Computed values

| formula | case | theory | fraction of the surface covered by the molecules' van der Waals spheres | diameter of the widest opening [Å] | mean height of the molecules' top atoms above the surface [Å] |
|---|---|---|---|---|---|
| clean (0001) surface of ruthenium | inhibitor layer of pivalic acid (bound by tBuCOOH → C5H9O2* + ½ H2), surface cell area 1.57 nm², 0.6 molecules nm⁻² | r2SCAN+rVV10 | 0.19 | 8.8 | 5.9 |